Calculated properties

## Mo1 Ti4 (100) (space group I4/m, tetragonal), 10.7 Å thick layer
GGA-PBEsol results
electron work function: 3.81 eV

## ordered LaNiSb0.5P0.5 (space group P-6m2, hexagonal), neutral V_P, 24-atom cell, chemical potentials of the pure elements
HSE results
remark: doubtful: it includes the strain energy of another functional's geometry
formation energy E_f: 4.29 eV

## Bi1 La1 Se4 Tl2 (space group P2/m, monoclinic), neutral Se_Bi, 32-atom cell, chemical potentials of the pure elements
GGA-PBEsol results
formation energy E_f: 2.24 eV

## Ca5Bi3O12 (space group P-62m), neutral Ca-on-Bi antisite, 40-atom cell, from the pure elements
GGA-PBEsol results
formation energy E_f: -1.86 eV

## Al1 N2 Y1 (space group Pna21, orthorhombic)
PET-OMat-S (machine-learned potential) results
enthalpy of formation: -1.46 eV/atom

## Ni3 Rh1 (111) (space group Pm-3m, cubic), 8.2 Å thick layer
GGA-PBEsol results
average distance from each atom to its closest neighbor: 2.485 Å
slab thickness between the outermost nuclei: 6.187 Å
shortest interatomic contact: 2.478 Å

## Hf1 Mg1 O3 (10-11) (space group R-3, rhombohedral), 4.4 Å thick layer
mTASK results
ionisation energy: 5.35 eV

## B1 Cl1 H4 Na2 O4 (space group P4/nmm, tetragonal), Te_Cl, 1/4 substitution
r2SCAN-L results
total magnetic moment per cell: 1 μ_B
largest local spin magnetic moment μ_spin: 0.405 μ_B

## ordered Hf1.5Zr0.5Au2In (space group Amm2, orthorhombic)
GGA-PBEsol results
D(E) averaged from about 0.4 eV below to about 0.4 eV above EF: 0.562 states/eV per atom
GH: 63.32 GPa
modulus of elasticity (Hill average): 166.0 GPa
highest phonon frequency at q = 0 for the cell used in the calculation: 206.0 cm^-1
formation energy referenced to the P42/mnm phases of Hf2Au2In and Zr2Au2In: -0.352 meV/atom
Poisson's ratio (Hill): 0.310

## Ag1 In8 (space group I4/mmm, tetragonal)
SevenNet-0 (machine-learned potential) results
V/N: 26.3 Å3/atom

## Ca6Mg2O (space group Fm-3m), (111) surface, 5.8 Å film
r²SCAN results
electron work function: 3.36 eV

## Te1 Y5 (110) (space group P4/mmm, tetragonal), 10.7 Å thick layer
PET-OMat-S (machine-learned potential) results
E_surf: 0.67 J/m2

## Sr2CaAg6, (10-10) film, about 7 Å thick ({11-20} on the underlying hexagonal axes)
HSE results
calculated band gap: 0.00 eV

## ordered In0.6Al0.4P (010) (space group C2/m, monoclinic), 5.6 Å thick layer
GGA-PBEsol results
D(E) averaged from about 0.2 eV below to about 0.2 eV above EF: 0.477 states/eV per atom

## Al2 Mo3 Ti3 (space group R32, rhombohedral), neutral C_i, 32-site supercell
LDA results
D(E) averaged from about 0.4 eV below to about 0.4 eV above EF: 1.012 states/eV per atom

## ordered CdS0.2Te0.8 (100) (space group I-4m2, tetragonal), 9.0 Å thick layer
MACE-MPA-0 (machine-learned potential) results
E_surf: 0.17 J/m2

## CeNiZn (space group P-62m), neutral Ni vacancy (9-fold site), 27-atom cell, from the pure elements
GGA-PBEsol results
formation energy E_f: 1.25 eV

## Al5 Cu1 Ti1 (space group R3m, rhombohedral), vanadium replacing Ti, 1/4 substitution
HSE results
D(E) averaged from about 0.4 eV below to about 0.4 eV above EF: 0.468 states/eV per atom

## Cr1 N6 Ti3 Zr2 (space group P-1, triclinic), Sc_Zr, 1/4 substitution
HSE results
remark: doubtful: the cell isn't fully relaxed
D(E) averaged from about 0.4 eV below to about 0.4 eV above EF: 0.273 states/eV per atom
degree of spin polarisation around EF: -20.46 %
total magnetic moment per cell: 3.755 μ_B
largest local spin magnetic moment μ_spin: 2.468 μ_B

## Ce1 Ge2 Ni2 (space group I4/mmm, tetragonal)
optB86b-vdW results
D(E) averaged from about 0.2 eV below to about 0.2 eV above EF: 1.429 states/eV per atom
degree of spin polarisation around EF: 16.23 %
largest local spin magnetic moment μ_spin: 0.232 μ_B

## Ag1 Al4 Ge2 Y1 (10-10) (space group R-3m, rhombohedral), 4.9 Å thick layer
HSE results
calculated band gap: 0.00 eV

## Cu2 S4 Si1 Zn1 (space group Pmn21, orthorhombic), C_Si, 1/4 substitution
rMS-RPBEl results
remark: doubtful: it includes the strain energy of another functional's geometry
substitutional energy: 3.96 eV

## VCrMnSi (space group F-43m)
PET-OMat-S (machine-learned potential) results
B0: 194 GPa

## S7 Se1 Sn3 Ti1 (space group Pm, monoclinic), free-standing 2D crystal, 2L
HSE06+D3 results
energy of cleavage: 0.24 J/m2

## Au1 Ba1 Bi1 Pt1 Sb1 (010) (space group P21/m, monoclinic), 4.8 Å thick layer
SevenNet-l3i5 (machine-learned potential) results
E_surf: 0.29 J/m2

## Fe1 Nb2 O6 (space group C2/m, monoclinic)
MACE-MPA-0 (machine-learned potential) results
GH: 41.39 GPa
modulus of elasticity (Hill average): 108.8 GPa
Poisson's ratio (Hill): 0.314
polycrystalline longitudinal sound velocity: 5.679 km s⁻¹
transverse wave speed cT in a polycrystalline solid: 2.957 km s⁻¹
Debye temperature (elastic): 417.2 K

## Cu2 P1 Se4 (101) (space group I-42m, tetragonal), 14.5 Å thick layer
optB86b-vdW results
remark: doubtful: it includes the strain energy of another functional's geometry
E_surf: 0.40 J/m2

## N2 Te1 Zr2 (space group P63/mmc, hexagonal), Bi_Te, 1/6 substitution
r²SCAN results
D(E) averaged from about 0.4 eV below to about 0.4 eV above EF: 0.141 states/eV per atom

## ordered PbS0.5Te0.5 (001) (space group C2/m, monoclinic), 14.3 Å thick layer
HSE results
EA: 3.34 eV

## Co1 Ir1 Ni2 (space group P4/mmm, tetragonal)
GGA-PBEsol results
calculated band gap: 0.00 eV

## Ba1 Si1 Sr1 (space group F-43m, cubic)
LDA results
enthalpy of formation: -0.38 eV/atom

## Ti2NbSi6 (space group C222), neutral H interstitial, 36-atom cell, from the pure elements
r²SCAN results
formation energy E_f: 0.22 eV